Calculated properties

According to r2SCAN molecular dynamics, the recoil ejection of Al from the surface of initially adsorbate-free Al(100) slab with F added at an areal density of 0.8 nm⁻² (Al pushed directly away from the surface along its normal, 8 Al-Al and 1 Al-F bonds holding it, 1.16 Å beneath the uppermost atom, 1.27 nm² cell at 0 K) (remark: not checked against measurements) has an outward E_kin of Al after escape (estimate for 4.996 eV recoil) of 0.11 eV, an outward E_kin of Al after escape (estimate for 5.347 eV recoil) of 0.45 eV and an outward E_kin of Al after escape (estimate for 6.576 eV recoil) of 1.60 eV.